| Crystal | Symmetry | Functional | Elastic Debye temperature [K] |
|---|---|---|---|
| Pt2Pd2Co3Ni | #12 | EAM (force field) | 309.9 |
| RbZn2BO3Br2 | #155 | DFT (PBEsol) | 227.5 |
| Zr2PdAu | #123 | DFT (PBEsol) | 217.6 |
| NaIrS2 | R3m | DFT (PBEsol) | 267.2 |
| ordered PdAl0.5Ga0.5 | #123 | DFT (PBEsol) | 299.7 |
| VW2MoSi8 | #65 | DFT (PBEsol) | 659.0 |
| TiRuAl2 | #187 | DFT (PBEsol) | 524.6 |
| La2Rh | Pnnm | MACE-MPA-0 (machine-learned potential) | 157.3 |